Simulation summary

Formula & System & Functional & Remark & Result \\
\hline
amorphous SiO$_2$ with 4.1 OH/nm² & reaction O-H* + HfCl4 → O-HfCl3* + HCl at a full inhibitor layer of butanoic acid (bound by nPrCOOH + OH* → C4H7O2* + H2O; 3.4 per nm²), less one molecule per cell,, lateral cell area: 1.45 nm² & HSE06-D3(BJ)//r²SCAN+rVV10 & not checked against measurements; one patch of a glass that a learned potential made; the separated products may be too high; the slab has a lower form & ΔE$_r$ for non-interacting reactants going to non-interacting products -0.70 eV \\
amorphous InGaZnO4 & Ga atom (bonded to 4 O; 2.83 Å from the defect) at an O vacancy holding one H (charge +1; as H on metal; the missing O was bonded to 2 Ga and 1 Zn; nearest metals Ga at 1.8 Å, Zn at 2.0 Å, Ga at 2.8 Å, In at 2.9 Å and In at 3.4 Å) & r²SCAN & such values missed their lab check; a learned potential made the glass; includes a lasting rearrangement of the glass; the sign means little, as η is near 1 & ⁷¹Ga C_Q 17.9 MHz; electric field gradient asymmetry parameter 0.94 \\
AlHBr adsorbed on an aluminum-terminated γ-TiAl(110) slab & - & r²SCAN+rVV10//rev-vdW-DF2 & the same calculation in rev-vdW-DF2 missed its lab check; some starts fell apart, so it may be short-lived; the slab's lower magnetic state isn't used & formation energy with respect to solid Al and gas-phase HBr -2.20 eV \\
bare (0001) face of ruthenium & HfCl4 adsorbed on a full inhibitor layer of methanesulfonic acid (bound by MeSO3H → CH3SO3* + ½ H2; 5.7 per nm²), less one molecule per cell,, lateral cell area: 1.57 nm² & optB88-vdW//r²SCAN+rVV10 & not checked against measurements; a better pose may have been missed; the inhibitors move aside, over an unknown barrier & adsorption energy of the intact molecule, negative when bound -1.69 eV \\
otherwise Br-covered Si(001)-2×1 & reaction SiH2Cl2(g) → SiHCl2* + H* (dissociative adsorption) at the two atoms of one dimer (bare Si and bare Si), 2.36 nm² cell & RPBE//r²SCAN+rVV10 & r2SCAN+rVV10 missed its lab check on barriers & E$_a$ (relative to the adsorbed state) 0.49 eV; apparent barrier referenced to separated reactants 0.66 eV; reverse barrier 1.74 eV; energetic span of the reaction path (largest rise from any state to a later one) 0.66 eV \\
dissociation of gaseous SnF$_2$(NH$_2$)⁺ into SnF(NH$_2$) and F⁺ & - & ωB97M-V//ωB97X-D3(BJ) & not checked against measurements; a structure keeps a stray imaginary mode & 0 K dissociation energy 11.56 eV \\
amorphous Al$_2$O$_3$ with 7.2 OH/nm² & reaction OH* + nPrCOOH → C4H7O2* + H2O (nPrCOOH = butanoic acid), lateral cell area: 1.11 nm² & HSE06-D3(BJ)//r²SCAN+rVV10 & not checked against measurements; one patch of a glass that a learned potential made; other bonds change too; the slab has a lower form & ΔE$_r$ for non-interacting reactants going to non-interacting products -0.86 eV; desorption energy E$_{des}$ of the gas-phase product 0.21 eV \\
rock-salt ZrN & S$_\text{N}$-V$_\text{N}$ pair, in the most stable geometry along its diffusion pathway & r²SCAN & a rival form or path lies close; not checked against measurements & lowest eigenvalue of the elastic dipole tensor (positive for lattice expansion) 18.2 eV; intermediate principal elastic dipole component (sign convention: positive = expansive) 18.7 eV; elastic dipole tensor, max. principal value (> 0 for expansion) 19.8 eV \\
one CO2 molecule on free-standing monolayer h-BN with a four-atom hole (one N and its three neighbours) whose 6 rim atoms are replaced by O & - & transition-state theory on RPBE-D3(0) on r²SCAN+rVV10 geometries & not checked against measurements; rough, by a factor of ten or more; no tunnelling & log10 of the permeation rate per pore in s⁻¹ from the gas at 1 bar and 25 °C -6.7; log10 of the permeation rate per pore in s⁻¹ from the gas at 1 bar and 400 °C 0.0 \\
strontium- and tin-codoped wurtzite GaN, with 12.5% and 12.5% of cation sites occupied, respectively & fully relaxed, single Ga$_{36}$Sr$_6$Sn$_6$N$_{48}$ SQS & HSE06 & not checked against measurements & lattice parameter a 3.325 Å; lattice parameter c 5.351 Å \\
non-crystalline In–Ga–Zn oxide with [In]:[Ga]:[Zn] = 1:1:2 & Ga atom (with a share of the trapped electrons; neighbours O at 1.85, 1.85 and 1.87 Å; nearest metal In at 2.56 Å; 2.82 Å from the defect) at interstitial H (charge -1; as a hydroxyl; nearest metals Ga at 2.5 Å, In at 2.7 Å, Ga at 2.8 Å, In at 3.0 Å and Zn at 3.1 Å) & HSE06 on r²SCAN geometries & such values missed their lab check; a learned potential made the glass; the structure isn't a minimum in HSE06; metals trap two of the electrons, and in HSE06 such forms are almost never as stable as charge +1; includes a lasting rearrangement of the glass & ⁷¹Ga C_Q -8.4 MHz; electric field gradient asymmetry parameter 0.33 \\
bare TiN(100) surface & C atom (bonded to H, O and 2 C) of intact adsorbed iPrOH, areal coverage of 0.86 per square nanometer & PBEsol ΔSCF on r²SCAN+rVV10 geometries & its lab check passed, but had no case like this; the hole is probably overscreened in this small cell & E$_B$(C 1s) (E$_F$ = 0, calibrated to one experimental line) 287.88 eV \\
a free-standing (101) film of 8 cation layers cut from polar orthorhombic (Pca21) HfO2 & polar axis c, bare & LDA on r²SCAN+rVV10 geometries & not checked against measurements; includes the effect of the field from its faces' net charge; it may have no barrier to the lower form; only metastable & surface excess energy per unit area relative to the parent crystal, averaged over both sides 2.206 J/m^2; energy difference E − E$_m$ (m: bulk monoclinic P21/c phase) 675.0 meV per cation \\
adsorbate-free Mo (110) facet & Cl atom (bonded to Si, and to Mo of the surface; one of 3 alike) of intact adsorbed SiCl4, areal coverage of 0.89 per square nanometer & r²SCAN+rVV10 & at best metastable, as a reacted form is lower & length of the Cl–Si bond 2.05 Å; Cl–Mo bond length to the surface 2.75 Å; height above the topmost non-hydrogen atom of the adsorbate-free surface 2.8 Å \\
non-crystalline Ga$_2$O$_3$ & H atom (of a hydroxyl; nearest O at 1.006 and 1.57 Å; its O has Ga at 2.00 Å (which has 6 O), Ga at 2.00 Å (5 O), Ga at 2.32 Å (5 O)) at interstitial H (charge +1; as a hydroxyl; nearest metals Ga at 2.4 Å, Ga at 2.5 Å, Ga at 2.6 Å, Ga at 2.6 Å and Ga at 2.7 Å) & HSE06 on r²SCAN geometries & such values missed their lab check, which had only other elements; a learned potential made the glass & nuclear quadrupole coupling constant C_Q of ²H 0.174 MHz; electric field gradient asymmetry parameter 0.01 \\
O-site N in amorphous In-Ga mixed oxide ([In]:[Ga] = 3:1) & O site, d(O–Ga) = 1.81, 1.99 Å and d(O–In) = 2.10 Å in the pristine structure, E$_F$ = E$_{CBM}$, chemical potentials from ½N$_2$ and ½O$_2$ & HISS & a learned potential made the glass; not checked against measurements, and a related check on crystals missed; a single hole may be bound too weakly; one site in one model & formation energy at charge 0 4.85 eV \\